DFT results

Ge₂PbY (Cmcm)
functional: DFT (LDA)
density: 8.22 g/cm³
energy above competing phases: 121 meV/atom
states at Fermi level: 0.44 per eV per atom